Computed values

At the r2SCAN level, an N dangling bond bonded to two Si, close to the interface of Si2N2O on (001) Si (0.9 Å into the amorphous Si2N2O from interface 1, total charge +1, reaction: N-H + H in a bond of the channel → bare N + H2) (remark: one path at one site in one model; an end point may not be fully relaxed; not checked against measurements) shows a total-energy change from initial to final state of 0.55 eV.